[r2SCAN+rVV10 with HSE06 band edges] F-43m SiGe (110) contacted by Cmcm CrB (010) (remark: this method failed a lab check: a barrier's change between two metals on one substrate): Schottky barrier to the conduction band = 0.675 eV, Schottky barrier to the valence band = 0.333 eV
[r2SCAN+rVV10] Fd-3m ZrMo₂ (110)/Pbcn MgTe₂O₅ (001) (remark: this method failed a lab check: work of separation): work per unit area to separate the interface into two free surfaces = 4.69 J/m2
[r2SCAN+rVV10 with HSE06 band edges] F-43m ZnSe(110) on Pbam Bi2Al4O9(010): VBO (ZnSe relative to Bi₂Al₄O₉) = 1.59 eV, CBO (ZnSe relative to Bi₂Al₄O₉) = 0.0724 eV
[r2SCAN+rVV10 with HSE06 band edges] R-3m B₆O (0001) contacted by Fm-3m Pt (100), coincidence cell 3 (remark: this method failed a lab check: a barrier's change between two metals on one substrate): Schottky barrier to the conduction band = 0.924 eV, Schottky barrier to the valence band = 1.88 eV
[DFT (r2SCAN)] cubic MoGe [P2₁3]: shear modulus of elasticity = 116 GPa, elastic modulus = 292 GPa
[r2SCAN+rVV10 with HSE06 band edges] F-43m SiC (111)B/Fm-3m Be₂C (111) heterojunction: VBO (SiC relative to Be₂C) = -2.03 eV, CBO (SiC relative to Be₂C) = -1.72 eV
[HSE06 with spin–orbit coupling] MgS/Hg0.0625Mg0.9375S on ZnSe(001): CBO (Hg₀.₀₆₂₅Mg₀.₉₃₇₅S relative to MgS) = -0.462 eV, VBO (MgS relative to Hg₀.₀₆₂₅Mg₀.₉₃₇₅S) = -0.268 eV, calculated bandgap of MgS = 4.54 eV, calculated bandgap of Hg₀.₀₆₂₅Mg₀.₉₃₇₅S = 3.81 eV
[DFT (r2SCAN)] tetragonal Sr₂Ti₂Sb₂OF₂ [I4/mmm]: total magnetic moment per atom = 0.00 μ_B/atom
[r2SCAN+rVV10] Fm-3m Pd (111)/R-3m B₆As (10-11), coincidence cell 2: shortest interfacial contact distance = 2.11 Å, interface dipole = -0.402 eV
[r2SCAN+rVV10] P-6m2 WC(10-11) on Pnma Ni2Si(100): work per unit area to separate the interface into two free surfaces = 4.56 J/m2, shortest interfacial contact distance = 1.90 Å, contact potential difference V_CPD = -0.645 eV
[r2SCAN+rVV10] Pnma AlO₂H (100)/P4₂/nmc ZrO₂ (100): work per unit area to separate the interface into two free surfaces = 1.26 J/m2, shortest interfacial contact distance = 0.972 Å, interface dipole = 0.250 eV
[r2SCAN+rVV10 with HSE06 band edges] Fd-3m La₂Hf₂O₇ (110) contacted by P4/mmm FePt (100) (remark: this method failed a lab check: a barrier's change between two metals on one substrate): Schottky barrier to the conduction band = 1.66 eV, Schottky barrier to the valence band = 4.25 eV
[G0W0@r2SCAN (with r2SCAN's spin-orbit coupling added)] triclinic BaY₂Si₂O₇F₂ [P-1]: minimum vertical band gap from one-shot GW with spin-orbit coupling = 8.20 eV, lowest direct bandgap relative to the fundamental bandgap (one-shot GW with spin-orbit interaction) = 0.00 eV
[r2SCAN+rVV10] Cmcm SrSn (010)/Fm-3m Au (111): work per unit area to separate the interface into two free surfaces = 1.53 J/m2, shortest interfacial contact distance = 2.88 Å, contact potential difference V_CPD = -3.26 eV
[r2SCAN+rVV10] I-43d Cu₁₅Si₄ (110)/C2/c CaAl₄O₇ (11-1) (remark: this method failed a lab check: work of separation): work per unit area to separate the interface into two free surfaces = 1.41 J/m2
[r2SCAN+rVV10] P2₁/m TaSe₃ (10-1)/P6₃22 CaTa₄O₁₁ (11-20) (remark: this method failed a lab check: work of separation): work per unit area to separate the interface into two free surfaces = 0.416 J/m2
[r2SCAN+rVV10] R-3m KTbS₂ (10-14)/R-3m BaGeF₆ (01-12), coincidence cell 2: work per unit area to separate the interface into two free surfaces = 0.446 J/m2, shortest interfacial contact distance = 2.31 Å, interface dipole = -0.123 eV
[r2SCAN+rVV10] P-4m2 CdZnTe₂ (100) [zincblende (110)]/Pnma LaGaO₃ (001): work per unit area to separate the interface into two free surfaces = 0.740 J/m2, shortest interfacial contact distance = 1.95 Å, interface dipole = 0.607 eV
[DFT (r2SCAN)] MnAl2Si [P63/mmc]: shear modulus of elasticity = 86 GPa, elastic modulus = 211 GPa
[r2SCAN with HSE06 band edges] interface between Cd and Si (110): Schottky barrier to the conduction band = 0.695 eV, Schottky barrier to the valence band = 0.424 eV; vs expt.: Cd on Si: Schottky barrier for electrons 0.78 eV (n-type Si, electrochemically deposited polycrystalline metal, I-V)
[r2SCAN+rVV10 with HSE06 band edges] Pa-3 MgTe₂ (110) contacted by Pm-3m NbIr₃ (110) (remark: this method failed a lab check: a barrier's change between two metals on one substrate): Schottky barrier to the conduction band = 0.941 eV, Schottky barrier to the valence band = 0.801 eV
[r2SCAN+rVV10] orthorhombic MgZn₂S₃ [Cmc2₁]: effective hole mass mh* along the direction of largest mass = 1.46 mₑ, splitting between the top two valence bands at the VBM = 0.01 eV, smallest energy separation to the next band among states near the valence band maximum = 0.00 eV, absolute VBM offset between spin channels = 0.00 eV
[r2SCAN+rVV10] P63/mmc Ta2GaC(0001) on P63/mmc CaIn2P2(0001): shortest interfacial contact distance = 2.84 Å, interface dipole = 0.560 eV
[r2SCAN+rVV10] Pnma Ni₂Si (001)/P6₃/mmc V₂GaC (0001), coincidence cell 2: work per unit area to separate the interface into two free surfaces = 4.69 J/m2, shortest interfacial contact distance = 2.20 Å, contact potential difference V_CPD = -0.0555 eV
[r2SCAN+rVV10] P-1 CaGe2O5(100) on R3m Sb2TeSe2(0001): work per unit area to separate the interface into two free surfaces = 0.325 J/m2, shortest interfacial contact distance = 2.93 Å, interface dipole = 0.363 eV
[r2SCAN with HSE06 band edges] MoZr/a-SiO₂ interface (remark: a learned potential made the glass; doubtful): Schottky barrier to the valence band = 5.66 eV
[r2SCAN+rVV10 with HSE06 band edges] R-3c Cr2O3(01-12) on I-42d CuInSe2(101): VBO (Cr₂O₃ relative to CuInSe₂) = -1.67 eV, CBO (Cr₂O₃ relative to CuInSe₂) = 2.14 eV
[DFT (r2SCAN)] hexagonal TiFe₆Ge₆ [P6/mmm]: minimal coincident interface area (MCIA) with MgO(001) at 2% tolerance = 177 Å², in-plane strain for the best simple epitaxial match to (001)-oriented MgO = 16.3 %
[r2SCAN+rVV10 with HSE06 band edges] Pm-3m BaSnO3(100) on P42/mnm GeO2(100): VBO (BaSnO₃ relative to GeO₂) = 0.406 eV, CBO (BaSnO₃ relative to GeO₂) = -0.759 eV
[r2SCAN+rVV10] Fm-3m PbS (110)/Ia-3d Y₃Al₅O₁₂ (110): shortest interfacial contact distance = 2.18 Å
[r2SCAN+rVV10 with HSE06 band edges] Fm-3m MgO(100) on P4/nmm AgLaOS(102): VBO (MgO relative to AgLaOS) = -1.52 eV, CBO (MgO relative to AgLaOS) = 2.77 eV
[r2SCAN+rVV10 with HSE06 band edges] Pbcn MgTe₂O₅ (001)/Pn-3m Cu₂O (110) heterojunction: VBO (MgTe₂O₅ relative to Cu₂O) = -1.01 eV, CBO (MgTe₂O₅ relative to Cu₂O) = 0.314 eV